formula & space group & case & method & result \\
\hline
RhCuTe4 & P2/m & +1.6% uniaxial strain along [100] & GGA-PBEsol & density of states within about 0.2 eV of the Fermi level 0.448 states/eV per atom; energy relative to the unstrained cell 1.161 meV/atom; uniaxial stress, positive in tension 0.907 GPa \\
BaTiMnP₂O & Pmmm & same cell size and shape as BaTiMnAs₂O & HSE & density of states within about 0.2 eV of the Fermi level 0.152 states/eV per atom; spin polarisation near the Fermi level 19.80 %; largest spin moment on one atom 4.071 μB \\